{"compound": "Gd3CuO6", "space_group": "P-1", "method": "DFT (r2SCAN)", "energy above hull [meV/atom]": 14, "cohesive energy [eV/atom]": 6.27, "density [g/cm³]": 7.85}